Calculated properties

We ran ωB97X-D3(BJ) on gaseous Ge(CH2tBu)Cl3⁺ (doublet, cation of: trichloro(neopentyl)germane) (remark: the ion is at best metastable) and found that its Ge-C distance (center to ligand) is 2.130 Å, its Ge-Cl distance (center to ligand) is 2.086 Å, its smallest C-Ge-Cl angle is 100 degrees, its largest C-Ge-Cl angle is 111 degrees and its Cl-Ge-Cl angle is 113 degrees.